Relaxed structures from a DFT study of SiO2 (P42/mnm); rutile-type structure, in tension along [100]

They can include metastable forms, forms that only their symmetry keeps from distorting, and reference structures, such as a clean host or a free molecule. Many lattices were held, and may come from another functional.

The crystal (SiO2), relaxed in r2SCAN with its tensile strain held at 1% and its other strains free:
{"group": "Pnnm", "cell": {"a": 4.17, "b": 4.228, "c": 2.665}, "sites": [["O", "4g", 0.1962, 0.8092, 0.5], ["Si", "2a", 0, 0, 0]]}

The crystal (SiO2), relaxed in r2SCAN with its tensile strain held at 2.5% and its other strains free:
{"group": "Pnnm", "cell": {"a": 4.149, "b": 4.291, "c": 2.658}, "sites": [["O", "4g", 0.1992, 0.8133, 0.5], ["Si", "2a", 0, 0, 0]]}

The crystal (SiO2), relaxed in r2SCAN with its tensile strain held at 5% and its other strains free:
{"group": "Pnnm", "cell": {"a": 4.12, "b": 4.395, "c": 2.645}, "sites": [["O", "4g", 0.2033, 0.8194, 0], ["Si", "2b", 0, 0, 0.5]]}

The crystal (SiO2), relaxed in r2SCAN with its tensile strain held at 7.5% and its other strains free:
{"group": "Pnnm", "cell": {"a": 4.1, "b": 4.5, "c": 2.632}, "sites": [["O", "4g", 0.2057, 0.8242, 0], ["Si", "2b", 0, 0, 0.5]]}

The crystal (SiO2), relaxed in r2SCAN with its tensile strain held at 10% and its other strains free:
{"group": "Pnnm", "cell": {"a": 4.087, "b": 4.605, "c": 2.619}, "sites": [["O", "4g", 0.2069, 0.8286, 0.5], ["Si", "2a", 0, 0, 0]]}

The crystal (SiO2), relaxed in r2SCAN with its tensile strain held at 12.5% and its other strains free:
{"group": "Pnnm", "cell": {"a": 4.083, "b": 4.709, "c": 2.607}, "sites": [["O", "4g", 0.2072, 0.8327, 0.5], ["Si", "2a", 0, 0, 0]]}

The crystal (SiO2), relaxed in r2SCAN with its tensile strain held at 15% and its other strains free:
{"group": "Pnnm", "cell": {"a": 4.084, "b": 4.814, "c": 2.595}, "sites": [["O", "4g", 0.207, 0.8366, 0.5], ["Si", "2a", 0, 0, 0]]}

The crystal (SiO2), relaxed in r2SCAN with its tensile strain held at 17.5% and its other strains free:
{"group": "Pnnm", "cell": {"a": 4.091, "b": 4.919, "c": 2.583}, "sites": [["O", "4g", 0.2064, 0.8404, 0.5], ["Si", "2a", 0, 0, 0]]}

The crystal (SiO2), relaxed in r2SCAN with its tensile strain held at 22.5% and its other strains free:
{"group": "Pnnm", "cell": {"a": 4.115, "b": 5.128, "c": 2.563}, "sites": [["O", "4g", 0.2043, 0.8473, 0], ["Si", "2b", 0, 0, 0.5]]}

The crystal (SiO2), relaxed in r2SCAN with its tensile strain held at 25% and its other strains free:
{"group": "Pnnm", "cell": {"a": 4.133, "b": 5.233, "c": 2.554}, "sites": [["O", "4g", 0.2027, 0.8501, 0.5], ["Si", "2a", 0, 0, 0]]}

The crystal (SiO2), relaxed in r2SCAN with its tensile strain held at 20% and its other strains free:
{"group": "Pnnm", "cell": {"a": 4.102, "b": 5.023, "c": 2.573}, "sites": [["O", "4g", 0.2055, 0.8439, 0.5], ["Si", "2a", 0, 0, 0]]}

The crystal (SiO2), relaxed in PBEsol with its tensile strain held at 1% and its other strains free:
{"group": "Pnnm", "cell": {"a": 4.181, "b": 4.239, "c": 2.677}, "sites": [["O", "4g", 0.1964, 0.8092, 0.5], ["Si", "2a", 0, 0, 0]]}

The crystal (SiO2), relaxed in PBEsol with its tensile strain held at 2.5% and its other strains free:
{"group": "Pnnm", "cell": {"a": 4.158, "b": 4.302, "c": 2.67}, "sites": [["O", "4g", 0.1998, 0.8134, 0.5], ["Si", "2a", 0, 0, 0]]}

The crystal (SiO2), relaxed in PBEsol with its tensile strain held at 5% and its other strains free:
{"group": "Pnnm", "cell": {"a": 4.127, "b": 4.407, "c": 2.657}, "sites": [["O", "4g", 0.204, 0.8193, 0.5], ["Si", "2a", 0, 0, 0]]}

The crystal (SiO2), relaxed in PBEsol with its tensile strain held at 7.5% and its other strains free:
{"group": "Pnnm", "cell": {"a": 4.104, "b": 4.512, "c": 2.644}, "sites": [["O", "4g", 0.2068, 0.8244, 0], ["Si", "2b", 0, 0, 0.5]]}

The crystal (SiO2), relaxed in PBEsol with its tensile strain held at 10% and its other strains free:
{"group": "Pnnm", "cell": {"a": 4.09, "b": 4.617, "c": 2.631}, "sites": [["O", "4g", 0.2079, 0.8282, 0.5], ["Si", "2a", 0, 0, 0]]}

The crystal (SiO2), relaxed in PBEsol with its tensile strain held at 12.5% and its other strains free:
{"group": "Pnnm", "cell": {"a": 4.081, "b": 4.722, "c": 2.619}, "sites": [["O", "4g", 0.2086, 0.8323, 0.5], ["Si", "2a", 0, 0, 0]]}

The crystal (SiO2), relaxed in PBEsol with its tensile strain held at 15% and its other strains free:
{"group": "Pnnm", "cell": {"a": 4.081, "b": 4.827, "c": 2.607}, "sites": [["O", "4g", 0.2084, 0.8358, 0.5], ["Si", "2a", 0, 0, 0]]}

The crystal (SiO2), relaxed in PBEsol with its tensile strain held at 17.5% and its other strains free:
{"group": "Pnnm", "cell": {"a": 4.083, "b": 4.932, "c": 2.596}, "sites": [["O", "4g", 0.2082, 0.8398, 0.5], ["Si", "2a", 0, 0, 0]]}

The crystal (SiO2), relaxed in PBEsol with its tensile strain held at 22.5% and its other strains free:
{"group": "Pnnm", "cell": {"a": 4.101, "b": 5.142, "c": 2.576}, "sites": [["O", "4g", 0.2063, 0.8465, 0.5], ["Si", "2a", 0, 0, 0]]}

The crystal (SiO2), relaxed in PBEsol with its tensile strain held at 25% and its other strains free:
{"group": "Pnnm", "cell": {"a": 4.118, "b": 5.247, "c": 2.568}, "sites": [["O", "4g", 0.2047, 0.8491, 0.5], ["Si", "2a", 0, 0, 0]]}

The crystal (SiO2), relaxed in PBEsol with its tensile strain held at 20% and its other strains free:
{"group": "Pnnm", "cell": {"a": 4.09, "b": 5.037, "c": 2.586}, "sites": [["O", "4g", 0.2073, 0.8429, 0.5], ["Si", "2a", 0, 0, 0]]}

The crystal (SiO2), relaxed in RPBE with its tensile strain held at 1% and its other strains free:
{"group": "Pnnm", "cell": {"a": 4.26, "b": 4.314, "c": 2.692}, "sites": [["O", "4g", 0.1939, 0.8106, 0], ["Si", "2b", 0, 0, 0.5]]}

The crystal (SiO2), relaxed in RPBE with its tensile strain held at 2.5% and its other strains free:
{"group": "Pnnm", "cell": {"a": 4.244, "b": 4.378, "c": 2.684}, "sites": [["O", "4g", 0.1965, 0.8145, 0], ["Si", "2b", 0, 0, 0.5]]}

The crystal (SiO2), relaxed in RPBE with its tensile strain held at 5% and its other strains free:
{"group": "Pnnm", "cell": {"a": 4.225, "b": 4.485, "c": 2.671}, "sites": [["O", "4g", 0.1996, 0.8204, 0.5], ["Si", "2a", 0, 0, 0]]}

The crystal (SiO2), relaxed in RPBE with its tensile strain held at 7.5% and its other strains free:
{"group": "Pnnm", "cell": {"a": 4.216, "b": 4.592, "c": 2.657}, "sites": [["O", "4g", 0.2013, 0.8255, 0.5], ["Si", "2a", 0, 0, 0]]}

The crystal (SiO2), relaxed in RPBE with its tensile strain held at 10% and its other strains free:
{"group": "Pnnm", "cell": {"a": 4.216, "b": 4.699, "c": 2.642}, "sites": [["O", "4g", 0.2018, 0.8301, 0.5], ["Si", "2a", 0, 0, 0]]}

The crystal (SiO2), relaxed in RPBE with its tensile strain held at 12.5% and its other strains free:
{"group": "Pnnm", "cell": {"a": 4.225, "b": 4.805, "c": 2.629}, "sites": [["O", "4g", 0.2016, 0.8343, 0.5], ["Si", "2a", 0, 0, 0]]}

The crystal (SiO2), relaxed in RPBE with its tensile strain held at 15% and its other strains free:
{"group": "Pnnm", "cell": {"a": 4.241, "b": 4.912, "c": 2.617}, "sites": [["O", "4g", 0.2009, 0.8384, 0.5], ["Si", "2a", 0, 0, 0]]}

The crystal (SiO2), relaxed in RPBE with its tensile strain held at 20% and its other strains free:
{"group": "Pnnm", "cell": {"a": 4.291, "b": 5.126, "c": 2.594}, "sites": [["O", "4g", 0.1983, 0.8459, 0.5], ["Si", "2a", 0, 0, 0]]}

The crystal (SiO2), relaxed in RPBE with its tensile strain held at 17.5% and its other strains free:
{"group": "Pnnm", "cell": {"a": 4.264, "b": 5.019, "c": 2.605}, "sites": [["O", "4g", 0.1998, 0.8423, 0], ["Si", "2b", 0, 0, 0.5]]}
